* Si (space group Fd-3m), recoiling Si atom, bonded to 4 Si, 144-atom cell at 0 K, kicked about 3° off [210], 38° from pointing at a bonded neighbour, on a line that passes 1.4 Å from the Si atom 3.6 Å ahead: r2SCAN molecular dynamics (remark: not checked against measurements; may be too low, as the damage wasn't relaxed; from the kinematics of one head-on collision with a free atom) threshold Xe ion energy for any lasting displacement damage 28.2 eV, minimum incident electron energy to transfer the threshold displacement energy (any surviving defect) 179 keV